Simulation summary

[vdW-DF2] orthorhombic Sc₃Cu(100) slab (Pnma, No. 62), slab thickness = 9.2 Å: work function = 3.04 eV
[PBEsol] NaCl-type cerium monoantimonide(110) slab, slab thickness = 6.6 Å: work function = 3.26 eV
[HISS] Pt₂Al, (100)-oriented film, ~11 Å thick, outermost Pt replaced by Au: work function = 4.64 eV
[WC] hexagonal La₂PdAgGe₂(112̄0) slab (P6̄m2, No. 187), slab thickness = 6.6 Å: work function = 3.52 eV
[r²SCAN] tetragonal Sr₂SnSb₂(100) slab (P4/mbm, No. 127), slab thickness = 8.2 Å: work function = 2.66 eV
[r²SCAN+rVV10] rhombohedral YNi₂CuGa₄(112̄0) slab (R3̄m, No. 166), slab thickness = 6.1 Å: work function = 4.43 eV
[HISS] rhombohedral titanium(I) fluoride (R3̄m, No. 166), nanosheet, number of layers: 1: work function = 3.77 eV
[optB88-vdW] rhombohedral HfZr₂NbN₄(112̄0) slab (R3̄m, No. 166), slab thickness = 8.0 Å: work function = 3.56 eV
[HISS] orthorhombic EuIrSn₂(010) slab (Cmcm, No. 63), slab thickness = 16.5 Å: work function = 3.00 eV
[PBEsol] orthorhombic YNiGe₃(100) slab (Cmmm, No. 65), slab thickness = 4.0 Å: work function = 4.41 eV
[r²SCAN] monoclinic FeAuSb₄(010) slab (P2₁/c, No. 14), slab thickness = 6.4 Å (remark: doubtful): work function = 4.58 eV
[PBEsol] Pd8GaGe2 (Immm), (001) surface, 17.4 Å film: work function = 4.95 eV
[LDA] V4AuAlC2 (P-6m2), (11-20) surface, 4.3 Å film: work function = 4.52 eV
[r²SCAN] rhombohedral Ti₂InN(112̄0) slab (R3̄m, No. 166), slab thickness = 9.2 Å: work function = 3.65 eV
[BLYP] PdNi2Ge2 (Pm), (010) surface, 9.2 Å film: work function = 4.25 eV
[r²SCAN+rVV10] tetragonal Cu₅Al₄(110) slab (I4/mmm, No. 139), slab thickness = 16.7 Å: work function = 4.55 eV
[r²SCAN+D4] orthorhombic Ca₂Al₃(100) slab (Fdd2, No. 43), slab thickness = 5.1 Å: work function = 2.69 eV
[r²SCAN] ZrVAg (P4/nmm), (100) surface, 10.7 Å film: work function = 3.57 eV
[r²SCAN] SrRuPF (P4/nmm), (100) surface, 6.0 Å film: work function = 3.53 eV
[HSE06] Au2Sn3 (P63/mmc), (0001) surface, 19.7 Å film: work function = 4.26 eV
[PBEsol] NbWS₂Te₂, P_S defect (next to 2 Nb and 1 W) in a sheet, 1 out of 12 (remark: doubtful: the cells may differ in a second way, such as a distortion that only some of them made, so their differences needn't come from the stated change): work function = 4.90 eV
[r²SCAN] monoclinic Ca₂Pd₂Ga(100) slab (C2/c, No. 15), slab thickness = 19.1 Å: work function = 3.15 eV
[PBEsol] monoclinic BaSbAs(010) slab (P2₁/m, No. 11), slab thickness = 10.7 Å: work function = 3.27 eV
[HSE06] orthorhombic Sr₂Pd₂Ga(100) slab (Fdd2, No. 43), slab thickness = 10.1 Å: work function = 2.88 eV
[PBEsol] tetragonal Sc₅Al₃(110) slab (P4/mmm, No. 123), slab thickness = 6.6 Å: work function = 3.50 eV
[HSE06] Pd3Ni2 (C2/c), (110) surface, 8.2 Å film: work function = 4.57 eV
[optPBE-vdW] Zr₄GaSi, (101)-oriented film, film thickness ~8 Å, plane indexed on the ordered lattice, Al replacing the outermost Ga atoms: work function = 3.73 eV
[HSE06] tetragonal VWFe₂(110) slab (P4/mmm, No. 123), slab thickness = 7.8 Å: work function = 4.73 eV
[r²SCAN] tetragonal dizirconium silicide(100) slab (I4/mmm, No. 139), slab thickness = 7.7 Å: work function = 3.48 eV
[HSE06] tungsten monoboride, (100)-oriented film, ~10 Å thick, outermost W replaced by Fe (remark: doubtful): work function = 4.25 eV
[PBEsol] CePd2Si2 (I4/mmm), (100) surface, 6.2 Å film: work function = 3.98 eV
[HSE06] orthorhombic ZrAu₃(100) slab (Pmmn, No. 59), slab thickness = 4.8 Å: work function = 4.45 eV